First-principles data

| crystal | symmetry | system | functional | result |
|---|---|---|---|---|
| CuPt-ordered InGaP2 | R3m | - | DFT (r2SCAN) | mass per unit volume 4.45 g/cc; E_compound − E_competing phases 42 meV/atom; E_coh per atom 3.41 eV per atom |
| tellurium disulfide | C2, no. 5 | - | DFT (r2SCAN) | largest principal effective mass of holes 1.19 m₀; minimum vertical separation between the two highest valence bands near the VBM 0.89 eV; minimum energy separation to the next conduction band for states near the CBM 0.23 eV |
| LiNiSb | F-43m | - | DFT (r2SCAN) | volume per atom 16.8 Å³/atom |
| Li3Pt2H3 | I4/mmm | - | DFT (r2SCAN) | ρ(300 K) 9.6 micro-ohm cm |
| PtAs | P6₃/mmc, no. 194 | - | DFT (r2SCAN) | volume per atom 17.8 Å³/atom |
| Cu₂CdSiTe₄ | Pmm2, no. 25 | - | r2SCAN+rVV10 | heat of formation -0.16 eV per atom |
| LiBH3 | C2/c | - | DFT (r2SCAN) | mass per unit volume 0.94 g/cc; E_compound − E_competing phases 17 meV/atom; E_coh per atom 3.32 eV per atom |
| SrBeSi | P6₃/mmc, no. 194 | - | DFT (r2SCAN) | ρ(300 K) 44.8 micro-ohm cm |
| LiCePd₂P₂ | P-3m1, no. 164 | - | isotropic Eliashberg theory in PBEsol | isotropic Eliashberg Tc 0.8 K |
| Li₂CdSb | Fm-3m, no. 225 | - | DFT (r2SCAN) | mass per unit volume 5.32 g/cc; E_coh per atom 2.13 eV per atom; DOS at EF 0.24 per eV per atom |
| Ca₅Sb₂O₂ | P4/mmm, no. 123 | - | r2SCAN+rVV10 | electron DOS mass 0.33 m₀; lightest principal electron mass 0.13 m₀; largest principal value of the conduction-band effective mass tensor 0.59 m₀; vertical energy gap from the conduction band edge to the next band up 0.44 eV; hole DOS mass 0.72 m₀; hole effective mass in the lightest direction 0.24 m₀ |
| NaHf₃P₄ | R-3m, no. 166 | - | DFT-PBEsol | line resistivity at 8 nm linewidth and 300 K (square cross-section) 70.3 micro-ohm cm |
| ZrOI₂ | Immm, no. 71 | - | r2SCAN+rVV10 | mass per unit volume 5.07 g/cc; E_compound − E_competing phases 170 meV/atom; E_coh per atom 4.85 eV per atom |
| Sr3BiBr3 | Pm-3m | - | hybrid DFT (HSE06) | calculated band gap 2.18 eV |
| ScCu₂Si₂ | I4/mmm, no. 139 | - | PBEsol, fully quasi-harmonic | direction-averaged CLTE (PBEsol, full QHA, T = 300 K) 12.1 ppm/K |
| Sc2TiO5 | Cmcm | - | hybrid DFT (HSE06) | calculated band gap 4.92 eV |
| B2 CaPd | - | - | DFT (r2SCAN) | flat-surface solar absorptance 31 %; plasmonic FOM (−Re ε/Im ε) at 532 nm 1.14; optical reflectance for 532 nm light 64 %; daylight transmittance at a film thickness of 10 nm 50 %; ΔR between polarizations at 532 nm 0 points |
| BaTaO3 | Pm-3m | wavelength: 633, thickness: 200 | DFT-PBEsol | colour coordinate b* 62; C* 65; flat-surface solar absorptance 42 %; daylight transmittance at a film thickness of 200 nm 3 %; hyperbolic bandwidth 0.00 eV; ΔR between polarizations at 633 nm 0 points |
| Mg7Pt8Zn2Ge8 | R3m | - | r2SCAN, from the optical spectrum | Drude plasma frequency 4.70 eV |
| Sr₂HfSnO₆ | P2₁/c, no. 14 | - | DFT (r2SCAN) | magnetic moment per atom 0.00 μB/atom |
| BiIBr₂ | C2/m, no. 12 | - | r2SCAN+D4 | electron DOS mass 1.16 m₀; minimum energy separation to the next conduction band for states near the CBM 0.13 eV; lightest principal electron mass 0.27 m₀; largest principal value of the conduction-band effective mass tensor 3.10 m₀; vertical energy gap from the conduction band edge to the next band up 0.27 eV; hole DOS mass 2.90 m₀ |
| HfTaCN | R3m, no. 160 | - | DFT (r2SCAN) | ρ(300 K) 23.7 micro-ohm cm |
| Sr(HF₂)₂ | P4/mmm, no. 123 | - | hybrid DFT (HSE06) | calculated band gap 9.29 eV |
| CsLuMgS₃ | Cmcm, no. 63 | - | HSE06+D3 | calculated minimum direct energy gap 3.94 eV; mass per unit volume 4.54 g/cc; E_compound − E_competing phases 60 meV/atom |